HSE06 hybrid DFT gives Al3CuNbTa [R3m, No. 160] (ε_[1-100] = +2%, uniaxial) an atomic volume of 15 Å^3/atom.

vdW-DF2 predicts that Se [C2/m] (remark: without LO-TO splitting) has a highest Γ-point phonon frequency of 269 cm-1. As measured, Se (trigonal, P3121) has a highest zone-centre phonon of 237 cm⁻¹ (A1 mode, Raman scattering).

r2SCAN meta-GGA predicts that SrSnO3 (strontium stannate) [Cmcm, No. 63] (ε_[100] = -0.8%, uniaxial) has a total (electronic + ionic) dielectric constant of 12. Experimentally, unstrained SrSnO3 (Pnma) has a static permittivity of 12 (ceramic).

DFT-LDA predicts that NiAs-type scandium monotelluride (ε_[11-20] = +1.5%, uniaxial) has a density of states within about 0.2 eV of the Fermi energy of 0.793 states/eV per atom, an E_strained − E_unstrained of 1.327 meV per atom and a uniaxial stress σ (positive in tension) of 1.070 GPa.

HSE06 hybrid DFT gives Hg4ZnMgSe4Te2 [Cm, No. 8] (4 GPa) a computed band gap of 0.9 eV.

MEAM (force field) predicts that Pt3V [Pm-3m, No. 221] (ε_[001] = -1.5%, uniaxial) (remark: without LO-TO splitting) has a highest Γ-point phonon frequency of 297 cm-1.

r2SCAN meta-GGA gives YBaS2F [P4/mmm, No. 123] an enthalpy of formation of -3.0 eV per atom.

MS0 predicts that Y2LuAlO [P4/mmm] (at 10 GPa) has an atomic volume of 19 Å^3/atom.